{"compound": "diamond cubic Si", "space_group": "Fd-3m", "system": "As on Si's site next to B on Si's site, charge 0, C3v symmetry, atom: the defect's B, with 3 Si and 1 As as neighbours", "method": "r2SCAN meta-GGA", "Einstein frequency along the stiffest axis (all other atoms fixed) [cm⁻¹]": 573, "Einstein-oscillator wavenumber ν̃_E for one atom vibrating along its second-stiffest axis in an otherwise rigid lattice [cm⁻¹]": 568, "Einstein wavenumber along the softest principal axis (all other atoms fixed) [cm⁻¹]": 475}
{"compound": "amorphous SiO₂ surface bearing 4.1 OH groups per nm²", "system": "WCl5 adsorbed, 1.45 nm² cell", "method": "transition-state theory on HSE06-D3(BJ)//r2SCAN+rVV10", "remark": "not checked against measurements; one patch of a glass that a learned potential made; the slab has a lower form", "kB T² d ln k_des/dT for molecular desorption at 250 °C [eV]": 1.13, "150 °C rate constant for desorption as the intact molecule, as log10(k/s⁻¹)": 4.6, "250 °C rate constant for desorption as the intact molecule, as log10(k/s⁻¹)": 7.2, "350 °C rate constant for desorption as the intact molecule, as log10(k/s⁻¹)": 8.9, "450 °C rate constant for desorption as the intact molecule, as log10(k/s⁻¹)": 10.1}
{"compound": "TiN(111) terminated by a full O overlayer where the next N plane would sit, with one H per three O", "system": "reaction O-[C5H13O2Si]* + MoCl5 → O-MoCl4* + [C5H13O2Si]Cl at a full inhibitor layer of trimethoxy(propyl)silane (bound by Si(nPr)(OMe)3 + H* → SiC5H13O2* + CH4O; 1.8 per nm²), 1.62 nm² cell", "method": "optB88-vdW//r2SCAN+rVV10", "remark": "not checked against measurements", "apparent activation energy relative to the separated reactants [eV]": 0.47, "reaction energy to the adsorbed products, relative to the separated reactants [eV]": -0.56, "reaction energy between isolated reactants and isolated products [eV]": -0.10}
{"compound": "silicon nitride", "system": "Si primary knock-on atom (PKA), β-Si3N4 structure, bonded to 4 N, 182-atom cell at 0 K, kicked about 3° off [11-20], 25° from pointing at a bonded neighbour, on a line that passes 0.7 Å from the N atom 1.6 Å ahead", "method": "r2SCAN molecular dynamics", "maximum kinetic energy of any atom other than the PKA at a recoil energy of 39.1 eV [eV]": 13.4, "maximum kinetic energy of any atom other than the PKA at a recoil energy of 42.8 eV [eV]": 14.7}
{"compound": "AlH₂ + NH₂⁺ product channel in the gas-phase dissociation of AlH₂(NH₂)⁺", "method": "ωB97M-V//ωB97X-D3(BJ)", "remark": "not checked against measurements", "energy of dissociation at 0 K [eV]": 6.35}
{"compound": "bare non-crystalline InGaZnO₄", "system": "C atom (in C10H30N5Ta; bonded to 3 H and N; one of 10 alike) of reacted Ta(NMe2)5 (split into C8H24N4Ta (on Ga and O) and C2H6N (on Ga)), coverage 0.86 per nm²", "method": "PBEsol ΔSCF on r2SCAN+rVV10 geometries", "remark": "not checked against measurements; one small patch, and a learned potential made the glass; other products may be lower", "core-level C 1s binding-energy shift (relative to C bonded to 3 H and N in gaseous Ta(NMe2)5) [eV]": 0.48}
{"compound": "cyclo[CCCH₂CHCHCHCHCH]* → cyclo[CCCHCHCHCHCHCH]* + H* on Si-terminated IrSi(011) (b < a < c)", "method": "rev-vdW-DF2", "remark": "not checked against measurements", "ΔrE for separately adsorbed species [eV]": 0.46}
{"compound": "bare (110) face of tungsten", "system": "tetrakis(tert-butoxo)hafnium adsorbed on a full inhibitor layer of bis(dimethylamino)dimethylsilane (bound by SiMe2(NMe2)2 → SiC4H12N* + C2H6N*; 1.3 per nm²), 1.48 nm² cell, gas at 10 Pa", "method": "transition-state theory on optB88-vdW//r2SCAN+rVV10", "remark": "not checked against measurements; with estimated vibrations", "log10 θ_mol,eq (fractional, non-reactive) at 250 °C": -6.6}
{"compound": "W(110) (bare) against a-Si₃N₄ terminated by NH₂ at 4.3 per nm² and NH at 4.3 per nm²", "system": "initial uptake of tetrakis(dimethylamido)molybdenum after the inhibitor acetylacetone (enol) (100 Pa; a full layer wherever it stays), precursor at 10 Pa", "method": "transition-state theory on rev-vdW-DF2//r2SCAN+rVV10 (no better than guessing on published processes)", "remark": "this method missed its lab check on sticking probabilities; first steps on ideal surfaces, not a film's selectivity; one patch of a glass that a learned potential made; the reference surface relaxed to a lower form; the slab has a lower form; this approach missed its lab check on selectivity", "log10 of the W(110)/Si₃N₄ uptake rate ratio at 150 °C": -16.7, "log10 of the W(110)/Si₃N₄ uptake rate ratio at 250 °C": -14.2, "log10 of the W(110)/Si₃N₄ uptake rate ratio at 350 °C": -12.4}
{"compound": "free-standing Hf₀.₅Zr₀.₅O₂ slab (parent phase: tetragonal P42/nmc, orientation: (101), cation layers: 5)", "system": "indexed on a 3.6 × 3.6 × 5.2 Å cell, Hf and Zr in alternate planes, in-plane lattice relaxed, with areas as cut, bare", "method": "one-shot HSE06 on r2SCAN+rVV10 orbitals and geometries", "remark": "not checked against measurements; the k-mesh can miss a band edge", "E_vac − E_VBM at the surface with the higher E_vac [eV]": 8.20, "ionization energy of the surface with the lower vacuum level [eV]": 8.06, "EEA on the high-vacuum-level side of the film [eV]": 2.50, "depth of the conduction band minimum below the lower of the two surface vacuum levels [eV]": 2.36, "calculated Eg (counting any surface states) [eV]": 5.71}
{"compound": "amorphous indium zinc oxide with an atomic In:Zn ratio of 1:3", "system": "Zn atom (neighbours O at 1.97, 2.02, 2.03 and 2.05 Å; H at 1.71 Å; nearest metal Zn at 2.79 Å; 1.71 Å from the defect) at interstitial H (charge 0; as H on metal; nearest metals Zn at 1.7 Å, Zn at 2.1 Å, Zn at 2.5 Å, Zn at 2.8 Å and Zn at 3.1 Å)", "method": "HSE06 on r2SCAN geometries", "remark": "a learned potential made the glass; the structure isn't a minimum in HSE06; this form is never the stable one in HSE06", "spin-up minus spin-down s-electron count in the atomic PAW sphere [electrons]": -0.008, "spin-up minus spin-down p occupancy of the atom's PAW sphere [electrons]": 0.005, "on-site d spin population (PAW sphere) [electrons]": 0.087}
{"compound": "H2 adsorbed on Rh(111) precovered with 2.0 CH2CHCH2 per nm²", "system": "1.01 nm² cell", "method": "optB88-vdW//rev-vdW-DF2", "remark": "the same calculation in rev-vdW-DF2 missed its lab check on clean surfaces; it may split as it lands", "surface binding energy of the adsorbate, Eb (negative if bound) [eV]": -0.32, "adsorption energy difference from the bare surface (positive if weaker) [eV]": 0.07}
{"compound": "Ti-doped m-Hf₀.₅Zr₀.₅O₂ (P21/c), 6.25 cat% Ti", "system": "clamped to the polar phase's (001) plane at -1% biaxial strain, in its own lowest orientation, one quasi-random Hf15Zr15Ti2O64 cell", "method": "DFT (PBEsol)", "remark": "not checked against measurements", "mean static k value at fixed strain": 20.0, "static ε^S33 in the film frame, long axis along the normal and twofold axis in the plane": 16.5, "average high-frequency dielectric constant ε∞": 5.30, "ε_min^S (static, smallest principal value)": 16.1, "second-largest principal static permittivity at constant strain": 21.5, "ε_max^S (static, largest principal value)": 22.6}
{"compound": "two-atom system of uncharged O and I in free space", "system": "lowest electronic state found, relative to the separate atoms", "method": "scalar-relativistic r2SCAN", "remark": "not checked against measurements", "interaction energy at a separation of 1.8 Å [eV]": -2.681}
{"compound": "gaseous IrF2", "system": "name: iridium difluoride", "method": "binary-encounter-Bethe (BEB) theory on Hartree-Fock orbitals with an ωB97M-V threshold", "remark": "not checked against measurements; Hartree-Fock's electronic state may differ from DFT's", "maximum total electron ionization cross section σ_max [Å²]": 6.85, "electron energy at the ionization cross section maximum [eV]": 100}
{"compound": "gas-phase reaction BBr3 + HF → BFBr2 + HBr", "method": "ωB97M-V//PBE0-D3(BJ)", "remark": "not checked against measurements; the barrier from the reactants' complex may be much higher", "one-step activation enthalpy at 298 K relative to the separated reactants [kJ mol⁻¹]": 51.3, "Δ‡G (one step, 298 K, 1 bar, from separated reactants) [kJ mol⁻¹]": 91, "Δ‡G (one step, 500 K, 1 bar, from separated reactants) [kJ mol⁻¹]": 119, "Δ‡G (one step, 700 K, 1 bar, from separated reactants) [kJ mol⁻¹]": 147}